With r2SCAN+rVV10, we obtain for Li<sub>2</sub>MgTiO<sub>4</sub> (P2/m) an atomic volume of 9 Å3/atom.
With r²SCAN, we obtain for Sc<sub>3</sub>IrSi<sub>3</sub> (C2/m) an atomic volume of 17 Å3/atom.
Calculations on MgHfO3 (R3c) with r²SCAN yield an atomic volume of 11 Å3/atom.
Calculations on Sc<sub>2</sub>Mg<sub>3</sub>Ag<sub>3</sub> (R3m) with r²SCAN yield an atomic volume of 20 Å3/atom.